Simulation summary

Within harmonic transition-state theory on rev-vdW-DF2, the elementary step H<sub>2</sub>O* → OH* + H* on N(CH<sub>3</sub>)<sub>2</sub>-covered Mo(110) with 4.5 preadsorbed N(CH<sub>3</sub>)<sub>2</sub> per nm² (1.12 nm² surface supercell) (remark: this method missed its lab check on clean surfaces' barriers; the layer rearranges into a higher form than its reference, and a lower one may exist) is found to have a log10 of the forward rate constant in s⁻¹ (200 °C) of 9.8, a log10 of the forward rate constant in s⁻¹ (300 °C) of 10.2, a log10 of the forward rate constant in s⁻¹ (400 °C) of 10.5 and a log10 of the backward rate constant in s⁻¹ (300 °C, per site at unit coverages) of -1.8.